GAM gives Mn₃Co₄Al (Cmmm) (+2.25% (001) biaxial strain) a density of states within about 0.2 eV of the Fermi level of 1.139 states/eV per atom, a spin polarisation near the Fermi level of -17.01 % and a largest spin moment on one atom of 3.102 μB.
HSE06 hybrid DFT predicts that Mn₅SeTe₄ (I4̄m2) (AFM, alternating (110) planes) has a largest spin moment on one atom of 4.485 μB.
DFT (PBEsol) gives Sc4PtNi2Al (R-3m) an energy of formation of -0.67 eV per atom.
r2SCAN meta-GGA gives Pb₄SnSe₂Te₃ (R3̄m) a volume of 32.2 Å³ per atom.